Calculations on conduction-band electrons in gamma′-GaSe with HSE06 with spin–orbit coupling yield a peak τ-scaled power factor σS²/τ at 300 K under the constraint abs(S) ≥ 100 μV K⁻¹ of 1.9 ×10¹⁰ W/(m K² s).